hexagonal InVSe2 (No. 187), +2.25% shear strain between [0001] and [1-100]; OFR2; calculated bandgap: 0.00 eV
monoclinic In2Al2N3As (No. 6); DFT-LDA; volume: 14.9 A^3/atom
trigonal LiInTe2 (No. 164), at 4 GPa; r2SCAN meta-GGA (remark: without LO-TO splitting); highest-frequency Γ mode without LO–TO splitting: 282 1/cm
monoclinic YClBr2 (No. 12), +1.5% biaxial strain in the (001) plane; PET-MAD-S 1.6+D3(BJ) (machine-learned potential); volume: 34.7 A^3/atom